Simulation summary

We ran r2SCAN meta-GGA on rs-GaN doped with 4.17 cation% Mg and 4.17 anion% O (zero stress, one Ga₄₆Mg₂N₄₆O₂ special quasirandom structure (SQS)) (remark: the same calculation in r2SCAN+rVV10 missed its lab check) and found that its energy relative to the wurtzite phase is 866.0 meV per formula unit.

We ran LDA on r2SCAN+rVV10 geometries on a slab model of the orthorhombic Pca21 ZrO₂ (111) surface (free-standing, 10 cation layers) (polar axis [001], adsorbed species: OH⁻ (positive face) and H⁺ (negative face), 1 each per 46 Å²) (remark: not checked against measurements) and found that its surface energy (mean of both faces, relative to the crystal and free H2O at 0 K) is 1.1 J/m2, its energy relative to the bulk monoclinic (P21/c) phase and free H2O at 0 K is 196.5 meV per cation, its energy of the crystal that it was cut from relative to the bulk monoclinic (P21/c) phase is 40.1 meV per cation and its energy change from the bare film (per pair of charges put on the faces, taking up H2O, negative if favorable) is -3.414 eV.

When an O atom (bonded to 2 In and 1 Zn; to 3 In and 1 Zn without the defect; 1.81 Å from the defect) at interstitial H (charge -1; as a hydroxyl; nearest metals In at 2.5 Å, Zn at 2.5 Å, In at 2.9 Å, Zn at 3.0 Å and In at 3.2 Å) in amorphous In-Ga-Zn-O (In:Ga:Zn = 2:2:1) is calculated with r2SCAN meta-GGA (remark: not checked against measurements; a learned potential made the glass; metals trap two of the electrons, and in HSE06 such forms are almost never as stable as charge +1; includes a lasting rearrangement of the glass; without the cell's charged background, about 0.2 eV higher per unit of positive charge; with the core hole its sign may differ), the initial-state O 1s binding-energy shift (relative to its element's mean in the defect-free film) is -0.58 eV and the initial-state O 1s binding-energy shift (relative to the same atom without the defect) is -0.58 eV.

We ran r2SCAN meta-GGA on an O atom (bonded to 3 Ga; 2.93 Å from the defect) at an O vacancy (charge 0; the missing O was bonded to 2 Ga and 1 Zn; nearest metals Ga at 1.6 Å, Ga at 1.8 Å, Zn at 2.5 Å, Ga at 3.0 Å and Ga at 3.3 Å) in amorphous Ga-Zn-O with Ga:Zn = 5:1 (remark: not checked against measurements; a learned potential made the glass; with the core hole its sign may differ) and found that its initial-state O 1s binding-energy shift (relative to its element's mean in the defect-free film) is 0.41 eV and its initial-state O 1s binding-energy shift (relative to the same atom without the defect) is -0.25 eV.